Calculated properties

MnTiO4 (P21/m) | r2SCAN+U | volume: 10.7 Å³ per atom
Sb4Te (R-3m) | r2SCAN+D4 | volume: 31.2 Å³ per atom
Ca23InPaW7O48 (P1) | r2SCANh | volume: 13.0 Å³ per atom
Be2Zn23S24 (P1) | r²SCAN | volume: 19.1 Å³ per atom
GaLiTe2 (Pna2_1) | r2SCAN+rVV10 | volume: 29.6 Å³ per atom
NiFe2Tb2Si5 (Ibam) | r²SCAN | volume: 15.0 Å³ per atom
Ti15S28 (P-1) | r2SCAN+rVV10 | volume: 18.8 Å³ per atom
Ta5B2C4 (P-6m2) | r²SCAN | volume: 10.5 Å³ per atom
SrMn15S16 (R-3m) | HSE | volume: 18.2 Å³ per atom
SnInTi2C (R3m) | r²SCAN | volume: 17.1 Å³ per atom
Cu4NiZr3 (P4/mmm) | r²SCAN | volume: 15.6 Å³ per atom
Be2CdSe3 (Cmc2_1) | HSE | volume: 20.2 Å³ per atom